Computed values

We ran PET-OMat-S (machine-learned potential) on a Ge-on-Ga substitution (Ge_Ga) in Ga2MgN4Si (I-42m, no. 121) (1 out of 10) and found that its substitutional energy is 0.99 eV.
When a Sn-on-Rh substitution (Sn_Rh) in L12 Rh3V (1 out of 24) is calculated with HSE06, the substitutional energy is 0.03 eV.
When a Fe-on-Ga substitution (Fe_Ga) (4-fold site) in Al4Ga2N3P3 (Cm, no. 8) (1 out of 4) is calculated with r2SCAN+rVV10, the substitutional energy is 1.33 eV.
When a Li-on-Al substitution (Li_Al) in B2 AlPd (1 out of 16) is calculated with r2SCAN+rVV10 (remark: doubtful), the substitutional energy is 0.06 eV.